PBE+D3(BJ) gives WMo2S4Se2 (space group Cm) (-0.75% uniaxial strain along [010]) (remark: doubtful) a me* of 0.56 m_0.